Simulation summary

Task: estimate the r2SCAN result for MnTiF6 (manganese titanium fluoride) [Fm-3m, #225] (-1% biaxial strain in the (111) plane).
Answer: maximum site-projected spin moment 4.486 μ_B

Task: estimate the PET-MAD-S 1.6 (machine-learned potential) result for Zn6SSeTe4 [Cm, #8] (remark: without LO-TO splitting).
Answer: highest Γ-point phonon frequency 318 cm⁻¹